First-principles data

With ωB97M-V//ωB97X-D3(BJ), we obtain for the gas-phase oxidative addition TaHCp2 + Si2H6 → TaH(SiH3)2Cp2 (remark: this method missed its lab check on activation energies; spin-contaminated; strong spin-orbit coupling is left out) an enthalpy of activation at 298 K (singlet pathway, from separated reactants) of 28.7 kJ mol⁻¹.
With PBE0-D3(BJ)//ωB97X-D3(BJ) (ωB97X-V for some structures), we obtain for the gas-phase addition Mo((CH3)3CN)2Cl2 + N2H4 → Mo((CH3)3CNH)((CH3)3CN)(NH2NH)Cl2 (remark: not checked against measurements) an enthalpy of activation at 298 K (singlet pathway, from separated reactants) of 48.2 kJ mol⁻¹.
With PBE0-D3(BJ)//ωB97X-D3(BJ), we obtain for the protolytic elimination of HCl from RhCl3 + PH3 to form Rh(PH2)Cl2 in the gas phase (remark: the same calculation in ωB97M-V missed its lab check on activation energies; the saddle lies below the separated products; a ground state's spin is unsure) an enthalpy of activation at 298 K (singlet pathway, from separated reactants) of -101.2 kJ mol⁻¹.
Calculations on the gas-phase protonolysis Ta(N(CH3)2)5 + CH3OH → Ta(N(CH3)2)4(CH3O) + HN(CH3)2 with PBE0-D3(BJ)//ωB97X-D3(BJ) (remark: the same calculation in ωB97M-V missed its lab check on activation energies) yield an enthalpy of activation at 298 K (singlet pathway, from separated reactants) of -17.2 kJ mol⁻¹.
Calculations on the gas-phase protolysis SiHClI2 + HCl → SiCl2I2 + H2 with r2SCAN-D4//ωB97X-D3(BJ) (remark: the same calculation in ωB97M-V missed its lab check on activation energies) yield an enthalpy of activation at 298 K (singlet pathway, from separated reactants) of 151.6 kJ mol⁻¹.
With PW6B95-D3(BJ)//ωB97X-D3(BJ), we obtain for the protolytic elimination of CH3OH from Hf(CH3O)3I + HI to form Hf(CH3O)2I2 in the gas phase (remark: the same calculation in ωB97M-V missed its lab check on activation energies) an enthalpy of activation at 298 K (singlet pathway, from separated reactants) of -2.2 kJ mol⁻¹.
Calculations on the protolytic elimination of CH4 from AlH(CH3)2 + CH3CH2OH to form AlH(CH3CH2O)(CH3) in the gas phase with CCSD(T)//ωB97X-D3(BJ) (remark: the same calculation in ωB97M-V missed its lab check on activation energies) yield an enthalpy of activation at 298 K (singlet pathway, from separated reactants) of -21.4 kJ mol⁻¹.
With r2SCAN-D4//ωB97X-D3(BJ), we obtain for the protolytic elimination of HCl from CrO2Cl2 + N2H4 to form CrO2(NH2NH)Cl in the gas phase (remark: the same calculation in ωB97M-V missed its lab check on activation energies) an enthalpy of activation at 298 K (singlet pathway, from separated reactants) of 5.3 kJ mol⁻¹.
With ωB97M-V//ωB97X-D3(BJ), we obtain for the gas-phase addition pathway from WO2Cl2 + H2S to WO(OH)(SH)Cl2 (remark: not checked against measurements) an enthalpy of activation at 298 K (singlet pathway, from separated reactants) of 70.0 kJ mol⁻¹.
Calculations on the vapor-phase ligand metathesis of HfH3(CH3O) with AlH3 giving HfH4 and AlH2(CH3O) with PW6B95-D3(BJ)//ωB97X-D3(BJ) (remark: not checked against measurements; the saddle lies below the separated products) yield an enthalpy of activation at 298 K (singlet pathway, from separated reactants) of -60.7 kJ mol⁻¹.
With ωB97M-V//ωB97X-D3(BJ), we obtain for the gas-phase ligand exchange Hf(N(CH3)2)3Cp + AlCl3 → Hf(N(CH3)2)3Cl + AlCpCl2 (remark: not checked against measurements; the saddle lies below the separated products) an enthalpy of activation at 298 K (singlet pathway, from separated reactants) of -68.9 kJ mol⁻¹.
With ωB97M-V//ωB97X-D3(BJ), we obtain for the gas-phase protolysis WOF4 + CH3CH(CH3)OH → WO(CH3CH(CH3)O)F3 + HF (remark: this method missed its lab check on activation energies; the saddle lies below the separated products) an enthalpy of activation at 298 K (singlet pathway, from separated reactants) of -10.7 kJ mol⁻¹.
With PBE0-D3(BJ)//ωB97X-D3(BJ), we obtain for the protolytic elimination of CH3OH from Hf(CH3O)(OH)3 + H2O to form Hf(OH)4 in the gas phase (remark: the same calculation in ωB97M-V missed its lab check on activation energies; the saddle lies below the separated products) an enthalpy of activation at 298 K (singlet pathway, from separated reactants) of -16.4 kJ mol⁻¹.
With ωB97M-V//ωB97X-D3(BJ), we obtain for the gas-phase protolysis Ti(CH3)2Cp2 + HCl → Ti(CH3)Cp2Cl + CH4 (remark: this method missed its lab check on activation energies) an enthalpy of activation at 298 K (singlet pathway, from separated reactants) of 15.2 kJ mol⁻¹.
With PBE0-D3(BJ)//ωB97X-D3(BJ), we obtain for the gas-phase protolysis Si(CH3)(NH2)3 + NH3 → Si(NH2)4 + CH4 (remark: the same calculation in ωB97M-V missed its lab check on activation energies) an enthalpy of activation at 298 K (singlet pathway, from separated reactants) of 165.8 kJ mol⁻¹.
Calculations on the gas-phase oxidative addition of H2S to Ru(CO)4 to form RuH(SH)(CO)4 with CCSD(T)//ωB97X-D3(BJ) (remark: the same calculation in ωB97M-V missed its lab check on activation energies; its basis overbinds saddles with such heavy atoms, so the barrier is probably too low) yield an enthalpy of activation at 298 K (singlet pathway, from separated reactants) of -31.4 kJ mol⁻¹.
Calculations on the gas-phase reaction SiH2(CH3)(N(CH3)2) + SiH4 → SiH3N(CH3)2 + SiH3CH3 with CCSD(T)//ωB97X-D3(BJ) (remark: not checked against measurements) yield an enthalpy of activation at 298 K (singlet pathway, from separated reactants) of 264.8 kJ mol⁻¹.
With r2SCAN-D4//ωB97X-D3(BJ), we obtain for the gas-phase oxidative addition Ru(CH3)Cp(CO) + H2O → RuH(CH3)Cp(OH)(CO) (remark: the same calculation in ωB97M-V missed its lab check on activation energies) an enthalpy of activation at 298 K (singlet pathway, from separated reactants) of 10.2 kJ mol⁻¹.
Calculations on the gas-phase addition pathway from MoOCl4 + H2S to Mo(OH)(SH)Cl4 with ωB97M-V//ωB97X-D3(BJ) (remark: not checked against measurements) yield an enthalpy of activation at 298 K (singlet pathway, from separated reactants) of 138.4 kJ mol⁻¹.
Calculations on the gas-phase addition pathway from MoO2Cl2 + H2S to MoO(OH)(SH)Cl2 with r2SCAN-D4//ωB97X-D3(BJ) (remark: not checked against measurements) yield an enthalpy of activation at 298 K (singlet pathway, from separated reactants) of 65.6 kJ mol⁻¹.
With ωB97M-V//ωB97X-D3(BJ), we obtain for the protolytic elimination of HBr from W(NH2)2Br3 + NH3 to form W(NH2)3Br2 in the gas phase (remark: this method missed its lab check on activation energies; the saddle lies below the separated products; strong spin-orbit coupling is left out) an activation enthalpy at 298 K relative to the separated reactants on the doublet surface of 4.7 kJ mol⁻¹.
With r2SCAN-D4//ωB97X-D3(BJ), we obtain for the gas-phase oxidative addition Ru(cod)(CO)2 + H2O → RuH(cod)(OH)(CO)2 (cod: 1,5-cyclooctadiene) (remark: the same calculation in ωB97M-V missed its lab check on activation energies) an enthalpy of activation at 298 K (singlet pathway, from separated reactants) of 71.7 kJ mol⁻¹.
Calculations on the abstraction reaction Al(C2H5)3 + H → Al(C2H4)(C2H5)2 + H2 in the gas phase with PBE0-D3(BJ)//ωB97X-D3(BJ) (remark: the same calculation in ωB97M-V missed its lab check on activation energies) yield an activation enthalpy at 298 K relative to the separated reactants on the doublet surface of -14.0 kJ mol⁻¹.
Calculations on the gas-phase abstraction reaction of Sn(CH3)4 with OH to give Sn(CH2)(CH3)3 and H2O with PBE0-D3(BJ)//ωB97X-D3(BJ) (remark: the same calculation in ωB97M-V missed its lab check on activation energies) yield an activation enthalpy at 298 K relative to the separated reactants on the doublet surface of -15.3 kJ mol⁻¹.